Computed values

[PBEsol] C (carbon) [Fd-3m], substitutional N dopant (N_C), charge-neutral, 1 unpaired spin (remark: from a small supercell, whose images affect the defect strongly): smallest eigenvalue of the on-site force-constant matrix of N = 26.8 eV/Å², middle eigenvalue of the on-site force-constant matrix of N = 45.6 eV/Å², N self-force constant along the stiffest principal axis = 45.6 eV/Å²